We ran r²SCAN on an In atom (bonded to 4 O; 1.74 Å from the defect) at an O vacancy holding one H (charge -1; as H on metal; the missing O was bonded to 4 In; nearest metals Ga at 1.7 Å, In at 1.7 Å, In at 1.8 Å, In at 3.2 Å and Zn at 3.6 Å) in amorphous In-Ga-Zn oxide (In:Ga:Zn = 4:1:1) (remark: not checked against measurements; a learned potential made the glass; it may ionize in a larger cell; metals trap two of the electrons, and in HSE06 such forms are almost never as stable as charge +1; without the cell's charged background, about 0.2 eV higher per unit of positive charge; with the core hole its sign may differ) and found that its initial-state In 1s binding energy relative to the average for indium in the defect-free film is -0.04 eV and its In 1s binding energy shift without final-state effects, relative to the same atom in the absence of the defect is 0.22 eV. When F_i in amorphous In2O3 (EF at the CBM, referenced to ½F2) is calculated with HISS (remark: a learned potential made the glass; not checked against measurements), the std. dev. of formation energy over sites, q = -1 is 0.38 eV. When the reaction [C4H7O2]* + Mo(CO)6 → [C4H7O2]Mo(CO)5* + CO at a full inhibitor layer of butanoic acid (bound by nPrCOOH + NH2* → C4H7O2* + NH3; 4.3 per nm²), less one molecule per cell, on amorphous Si3N4 surface with 4.3 NH2 nm⁻² and 4.3 NH nm⁻² (in-plane cell area 1.16 nm², pressure of the gas 10 Pa) is calculated with transition-state theory on ωB97M-V//r2SCAN+rVV10 (remark: not checked against measurements; its edge-sharing tetrahedra may be unusually reactive; one patch of a glass that a learned potential made; the slab has a lower form; with estimated vibrations), the Arrhenius parameter Ea for the rate constant from the adsorbed state at 250 °C is 1.32 eV, the log10 of the rate constant from the adsorbed state in s⁻¹ at 250 °C is -0.4, the log10(k_rev/s⁻¹) at 250 °C is 8.0 and the log10 of the reactive sticking coefficient at 250 °C is -11.2. When In in place of one Ni atom in the top plane of the ferromagnetic Ni(111) surface is calculated with r2SCAN+rVV10 on rescaled rev-vdW-DF2 geometries (remark: the same calculation in rev-vdW-DF2 missed its lab check on pure metals), the E_sub (In from InH3(g) − 3/2 H2(g), Ni to FM bulk Ni) is -3.21 eV and the segregation energy E_seg with respect to the same type of site at a depth of 4.0 Å (negative if this site is favoured) is -1.63 eV. When the reaction Hf* + 4 F* + 3 SiI4(g) → Hf vacancy + HfFI3(g) + 3 SiFI3(g) at a top Hf atom (originally bonded to 6 F) on amorphous HfF4 (1.39 nm² cell) is calculated with ωB97M-V//r2SCAN+rVV10 (remark: r2SCAN+rVV10 missed its lab check on which materials etch; one site of one small amorphous model), the overall reaction energy, normalized per atom removed is 2.34 eV. When hexagonal wurtzite AlN (monodomain (0001) layer at a biaxial strain of -1%) is calculated with LDA (remark: not checked against measurements), the stiffness tensor element c11 is 415 GPa, the stiffness tensor element c12 is 159 GPa, the stiffness tensor element c13 is 114 GPa, the stiffness tensor element c33 is 401 GPa and the stiffness tensor element c44 is 111 GPa. When Pca2₁ HfO2 (epitaxially strained to the (001) plane of the polar phase at 0% biaxial strain, in its own lowest-energy orientation) is calculated with HSE06 on r2SCAN+rVV10 geometries (remark: not checked against measurements), the theoretical E_gap is 6.14 eV. We ran r2SCAN+rVV10 on the reaction [C6H5S]* + MoO2Cl2 → Cl* + [C6H5S]MoO2Cl at a full inhibitor layer of benzenethiol (bound by PhSH + OH* → C6H5S* + H2O; 2.7 per nm²) on a-Al2O3 (7.2 OH/nm²) (slab cell with a surface area of 1.11 nm²) (remark: not checked against measurements; one patch of a glass that a learned potential made; the slab has a lower form) and found that its ΔE, separated reactants → adsorbed products is -1.51 eV and its E(separated products) − E(separated reactants) is -0.22 eV. We ran HSE on an O vacancy in amorphous In-Ga-Zn oxide (In:Ga:Zn = 2:1:3) (mean over 4 sites with 2 In + 1 Ga + 1 Zn around the O site) (remark: a learned potential made the glass; probably too shallow; leaves out levels buried in the valence band; some of its traps are shallow in r2SCAN, and may ionise in a larger cell) and found that its position of the filled Kohn-Sham defect state relative to the CBM, q = 0 is -0.96 eV. When an In atom (bonded to 5 O at 2.06 to 2.22 Å) in amorphous In-Ga-Zn-O (In:Ga:Zn = 1:3:2) (non-defective cell, melt-quench realization 7) is calculated with HSE06 on r2SCAN geometries (remark: such values missed their lab check, which had only other elements; a learned potential made the glass), the ¹¹⁵In NQCC (C_Q) is -99 MHz. When (dimethylamino)trimethylsilane adsorbed on amorphous WO3 slab with a surface OH density of 4.1 per nm², modeling the native oxide on tungsten (slab cell with a surface area of 1.46 nm²) is calculated with rev-vdW-DF2//r2SCAN+rVV10 (remark: not checked against measurements; one patch of a glass that a learned potential made), the molecular ΔE_ads (negative for binding) is -0.72 eV. We ran LAK on r2SCAN geometries on an O atom (bonded to 1 Ga and 2 Zn; 1.55 Å from the defect) at interstitial H (charge +1; as a hydroxyl; nearest metals Zn at 2.3 Å, Ga at 2.5 Å, In at 2.6 Å, Zn at 2.8 Å and In at 2.9 Å) in amorphous InGaZnO4 of low density (5.53 g/cm³) (remark: such values missed their lab check; a learned potential made the glass) and found that its oxygen-17 quadrupolar coupling C_Q is 2.95 MHz. When Mn on B's site in h-BN (space group P63/mmc) is calculated with DD-RSH-CAM (remark: a charge may not be stable; this method missed its lab check), the minimum stable charge state is -2 e. We ran r2SCAN ΔSCF on r2SCAN+rVV10 geometries on a C atom (in C3H9Si; bonded to 3 H and Si; one of 3 alike) of the adsorbed product of the step S-H* + SiMe3(NMe2) → S-SiMe3* + HNMe2 on Ge(100)(2×1) with 0.5 ML SH and 0.5 ML H paired on each dimer, with SH confined to one side of the row (coverage = 0.78/nm2) (remark: not checked against measurements; the product may have lower forms) and found that its C 1s core-level shift (CLS) from the C site with 3 H and one Si as nearest neighbors in an isolated DMATMS molecule is -0.78 eV, its initial-state C 1s binding-energy shift vs. C bound to 3 H and Si in gas-phase (dimethylamino)trimethylsilane (DMATMS) is 0.74 eV and its core-hole screening contribution to the C 1s BE shift with respect to C bonded to 3 H and one Si in the free Me3SiNMe2 molecule is -1.52 eV. When S at the symmetric [1-100] tilt grain boundary with (11-23) boundary plane in hcp Ru (solute concentration at the boundary of 1 atom/0.83 nm²) is calculated with r²SCAN (remark: not checked against measurements; the host has moments that may be an artifact), the segregation energy to the free surface, referenced to a substitutional solute in bulk Ru, without solute migration to another surface site after cleavage (negative favours segregation) is -4.70 eV. We ran HSE06-D3(BJ)//r2SCAN+rVV10 on the etch step (*Ge)2(*GeH)Si(OH) + HF(g) + H2O(g) → (*Ge)2(*GeH)SiF + H2O(g) + H2O(g) (HF replacing OH, with H2O as the proton's relay) on Si0.5Ge0.5(100), with OH on each dimer's Si and H on its Ge, on alternate sides of the row (at the Si that starts bonded to O at 1.66, Ge at 2.39, Ge at 2.39 and Ge at 2.46 Å, whose 1.66 Å bond breaks, 1.22 nm² cell) (remark: not checked against measurements; one random arrangement of the alloy) and found that its simultaneous adsorption energy of both reactant molecules (below zero when bound) is -1.19 eV, its net energy change from isolated reactants to isolated products is -0.33 eV, its energy change on forming the adsorbed products from the separated reactants is -1.08 eV and its energy required to desorb both gaseous products is 0.74 eV. When a free-standing 0.72 nm thick (100) film of NiAl (space group Pm-3m) (5 atomic layers, both faces Al-terminated, with 6.1 Cl atoms/nm² adsorbed in an ordered layer on the top face, 300 K, current along [010]) is calculated with r²SCAN (remark: not checked against measurements), the ballistic conductance normalised to width is 7.05 G₀/nm, the G_ballistic/A is 0.763 ×10¹⁵ S/m², the conductance per unit cross section relative to bulk in the ballistic limit is 0.773 and the conductivity relative to bulk at the same constant relaxation time is 0.858. We ran LDA on polar orthorhombic (Pca21) HfO2 with Gd on 3.12% of the cation sites and F on 1.56% of the anion sites (stress-free, one quasi-random Hf31GdO63F cell, uniform polarization reversal through the tetragonal structure) (remark: the same calculation in r2SCAN+rVV10 missed its lab check; real films switch at far lower fields) and found that its homogeneous-switching coercive field from the path's steepest slope, forward is 17.6 MV/cm and its intrinsic Ec from the steepest slope of the path (backward) is 17.7 MV/cm. We ran r²SCAN on the Na–Ga complex (Na(i)–Ga(Si)) in Si (charge state 0) (remark: such values missed their lab check; one k-point can split like atoms by about 0.3 eV; the frozen core may make Si's shifts 10 to 20% too large) and found that its initial-state Si 2p core-level binding-energy shift relative to the perfect crystal, averaged over 3 atoms 2.3 Å from the defect center is -0.27 eV, its initial-state Si 2p core-level binding-energy shift relative to the perfect crystal, averaged over 3 atoms 3.2 Å from the defect center is 0.20 eV, its initial-state Si 2p BE shift vs. pristine bulk (one atom, 3.6 Å from defect center) is -0.38 eV, its initial-state Si 2p core-level binding-energy shift relative to the perfect crystal, averaged over 3 atoms 3.7 Å from the defect center is 0.17 eV, its initial-state Si 2p BE shift vs. pristine bulk (one atom, 4.0 Å from defect center) is -0.07 eV and its initial-state Si 2p core-level binding-energy shift relative to the perfect crystal, averaged over 3 atoms 4.8 Å from the defect center is -0.10 eV. When Zn(C2H5O7P2)(H2O)4⁻ (aq) (octahedral, singlet, ligand bound by 2 phosphoryl O, protonated at alcohol O and phosphoryl O; ligand, in any protonation state: 1-hydroxyethane-1,1-diphosphonate) is calculated with ωB97M-V/SMD//B3LYP-D4 with no outer waters, the lowest Wiberg bond order from Zn to the ligand's phosphoryl O is 0.12, the highest Wiberg bond order from Zn to the ligand's phosphoryl O is 0.14, the Zn–Ow Wiberg bond index (min) is 0.10 and the largest Zn–O(water) Wiberg bond index is 0.11. When an isolated pair of neutral Mg and Re atoms (lowest electronic state found, classical scattering by the repulsive part of the potential, Mg striking Re at rest, by laboratory energy) is calculated with scalar-relativistic r2SCAN (remark: not checked against measurements), the Sn(E = 113 eV) is 88.2 eV Å², the Sn(E = 339 eV) is 158 eV Å², the Sn(E = 1131 eV) is 268 eV Å² and the Sn(E = 3392 eV) is 406 eV Å². When dissociative ionization of gas-phase RhOF by electron impact to give RhF⁺ + O + 2e⁻ is calculated with ωB97M-V//ωB97X-D3(BJ) (remark: not checked against measurements), the thermodynamic threshold energy at 0 K is 13.10 eV. We ran ωB97M-V/SMD//B3LYP-D4 on the aqueous cleavage of the Si-N bond of Si(OH)2-NH in the ring Si(OH)2NH(SiH2NH) (a cluster model of silicon nitride) by water (neat H₂O, associative path, 3 added explicit H₂O) (remark: this method missed its lab check; ωB97M-V's Si-N barriers are far below those from measured etch rates) and found that its Gibbs energy of activation at 25 °C taken as the largest increase from the reactants or any preceding minimum is 42.9 kJ/mol and its log10 of the per-bond transition state theory rate in s⁻¹ at 25 °C in pure H2O is 5.3. When the gas-phase dissociative electron attachment e⁻ + Hf(SiMe3)(OMe)3 → Hf(SiMe3)(OMe)2 + OCH3⁻ is calculated with PBE0-D3(BJ)//ωB97X-D3(BJ) (remark: not checked against measurements), the thermodynamic threshold energy at 0 K is 3.93 eV.